* half-Heusler BiNiSc (No. 216), (110) facet, film 8.7 angstroms in thickness: PBEsol electron affinity 3.8 eV
* Nb₂TiZr₂N₅ (No. 107), (110) facet, film 4.4 angstroms in thickness: PBEsol surface formation energy 1.5 J/m^2
* ThNa₂F₆ (No. 162), neutral sodium vacancy, cell size N_atoms = 27: PBEsol net spin magnetisation per cell 1 Bohr magnetons, highest spin magnetic moment among all atomic sites 0.070 Bohr magnetons
* GaAlPt₂Ti₂Li₂ (No. 99): HSE06 D(E) averaged from about 0.4 eV below to about 0.4 eV above EF 0.325 states/eV per atom